r²SCAN + T-matrix and Boltzmann transport gives Fe_Zn in ZnTe (zinc telluride) (F-43m) (neutral, 4 unpaired electrons, 1e20 defects/cm³) (remark: this method missed its lab check; leaves out scattering by the defect's spin or reorientation) a mean phonon-defect scattering rate (0.5 THz) of 0.024 ns⁻¹, a mean phonon-defect scattering rate (1 THz) of 0.58 ns⁻¹, a mean phonon-defect scattering rate (1.5 THz) of 4.5 ns⁻¹ and a mean phonon-defect scattering rate (2 THz) of 5.9 ns⁻¹. HSE06 (partly with r²SCAN force constants) + T-matrix and Boltzmann transport gives Fe_i in BN (boron nitride) (F-43m) (charge +1, 1 unpaired electron, no free-carrier scattering, 1e20 defects/cm³) (remark: the same calculation in r2SCAN missed its lab check on dopants that give free carriers; the defect's scattering is probably a little low; leaves out scattering by the defect's spin or reorientation; from a small supercell, whose images affect the defect strongly; rough, as a distortion around the defect is nearly unstable) a mean phonon-defect scattering rate (3 THz) of 12 ns⁻¹, a mean phonon-defect scattering rate (4 THz) of 460 ns⁻¹, a mean phonon-defect scattering rate (6 THz) of 560 ns⁻¹, a mean phonon-defect scattering rate (8 THz) of 230 ns⁻¹, a mean phonon-defect scattering rate (12 THz) of 300 ns⁻¹ and a mean phonon-defect scattering rate (16 THz) of 200 ns⁻¹. HSE06 (partly with r²SCAN force constants) + T-matrix and Boltzmann transport gives Pt_i in zinc-blende indium phosphide (F-43m) (neutral, 1e20 defects/cm³) (remark: the same calculation in r2SCAN missed its lab check; from a small supercell, whose images affect the defect strongly; rough, as an atom is too loosely held to be harmonic) a mean phonon-defect scattering rate (0.5 THz) of 2.1 ns⁻¹, a mean phonon-defect scattering rate (1 THz) of 28 ns⁻¹, a mean phonon-defect scattering rate (1.5 THz) of 98 ns⁻¹, a mean phonon-defect scattering rate (2 THz) of 80 ns⁻¹ and a mean phonon-defect scattering rate (3 THz) of 77 ns⁻¹. HSE06 (partly with r²SCAN force constants) + T-matrix and Boltzmann transport predicts that C_O in wurtzite zinc oxide (charge +3, 1 unpaired electron, C relaxed off the site, like an interstitial beside a vacancy, no free-carrier scattering, 1e20 defects/cm³) (remark: the same calculation in r2SCAN missed its lab check on dopants that give free carriers; the defect's scattering is probably a little low; leaves out scattering by the defect's spin or reorientation; rough, as an atom is too loosely held to be harmonic) has a mean phonon-defect scattering rate (1.5 THz) of 140 ns⁻¹, a mean phonon-defect scattering rate (2 THz) of 100 ns⁻¹, a mean phonon-defect scattering rate (3 THz) of 150 ns⁻¹ and a mean phonon-defect scattering rate (4 THz) of 140 ns⁻¹. PBEsol (partly with r²SCAN force constants) + T-matrix and Boltzmann transport predicts that Ni_Ga in corundum-type gallium oxide (charge -1, 2 unpaired electrons, no free-carrier scattering, 1e20 defects/cm³) (remark: the same calculation in r2SCAN missed its lab check on dopants that give free carriers; the defect's scattering is probably a little low; leaves out scattering by the defect's spin or reorientation) has a mean phonon-defect scattering rate (1.5 THz) of 0.11 ns⁻¹, a mean phonon-defect scattering rate (2 THz) of 0.40 ns⁻¹, a mean phonon-defect scattering rate (3 THz) of 3.4 ns⁻¹, a mean phonon-defect scattering rate (4 THz) of 18 ns⁻¹, a mean phonon-defect scattering rate (6 THz) of 20 ns⁻¹ and a mean phonon-defect scattering rate (8 THz) of 24 ns⁻¹. HSE06 (partly with r²SCAN force constants) + T-matrix and Boltzmann transport predicts that Cr_Ge in zinc-blende Ge0.5Si0.5 (ordered model, charge -1, 3 unpaired electrons, no free-carrier scattering, 1e20 defects/cm³) (remark: the same calculation in r2SCAN missed its lab check on dopants that give free carriers; leaves out scattering by the defect's spin or reorientation; rough, as its electronic state depends on the k-points; the real, disordered material conducts heat much less well; rough, as an atom is too loosely held to be harmonic) has a mean phonon-defect scattering rate (0.5 THz) of 640 ns⁻¹, a mean phonon-defect scattering rate (1 THz) of 56 ns⁻¹, a mean phonon-defect scattering rate (1.5 THz) of 34 ns⁻¹, a mean phonon-defect scattering rate (2 THz) of 37 ns⁻¹, a mean phonon-defect scattering rate (3 THz) of 110 ns⁻¹ and a mean phonon-defect scattering rate (4 THz) of 79 ns⁻¹. r²SCAN + T-matrix and Boltzmann transport gives Mn_In in bixbyite indium oxide (Ia-3) (C2-symmetric In site, charge +2, 2 unpaired electrons, no free-carrier scattering, 1e20 defects/cm³) (remark: this method missed its lab check on dopants that give free carriers; the defect's scattering is probably a little low; leaves out scattering by the defect's spin or reorientation; sensitive to a small gap between the defect's levels) a mean phonon-defect scattering rate (0.5 THz) of 0.033 ns⁻¹, a mean phonon-defect scattering rate (1 THz) of 0.54 ns⁻¹, a mean phonon-defect scattering rate (1.5 THz) of 2.9 ns⁻¹, a mean phonon-defect scattering rate (2 THz) of 11 ns⁻¹, a mean phonon-defect scattering rate (3 THz) of 75 ns⁻¹ and a mean phonon-defect scattering rate (4 THz) of 83 ns⁻¹.